DFT results

Crystal, Method, Remark, Result
the Σ5 (430)/(100)[001] asymmetric tilt grain boundary in rock-salt MgO, DFT-PBEsol, not checked against measurements, "work of separation, W_sep 1.03 J/m2"
the gas-phase dissociation SiEt2Cl → SiEt2 + Cl, r2SCAN-D4//ωB97X-D3(BJ), not checked against measurements, "bond strength (BDE, 0 K) 4.12 eV"
Si + S dissociation channel of the isolated SiS molecule, r2SCAN-D4//ωB97X-D3(BJ), not checked against measurements, "bond strength (BDE, 0 K) 6.24 eV"
the gas-phase dissociative electron attachment e⁻ + SiMe3(NHtBu) → SiMe3⁻ + NHtBu, ωB97M-V//ωB97X-D3(BJ), not checked against measurements, thermochemical threshold at 0 K 3.53 eV